formula & system & theory & remark & molecular desorption activation energy from the local Arrhenius slope at 400 °C [eV] & log10 of the prefactor of molecular desorption in s⁻¹ at 400 °C & log10 of the first-order rate constant for molecular desorption in s⁻¹ at 250 °C & log10 of the first-order rate constant for molecular desorption in s⁻¹ at 400 °C & log10 of the first-order rate constant for molecular desorption in s⁻¹ at 550 °C \\
\hline
amorphous SiO2 with 4.1 OH per nm² & MoO2Br2 adsorbed on a full inhibitor layer of bis(dimethylamino)dimethylsilane (bound by SiMe2(NMe2)2 + H* → SiC4H12N* + C2H7N; 2.1 per nm²), 1.45 nm² cell & transition-state theory on r2SCAN+rVV10 & not checked against measurements; one patch of a glass that a learned potential made; the slab has a lower form; with estimated vibrations & 0.84 & 18.1 & 10.0 & 11.9 & 13.0 \\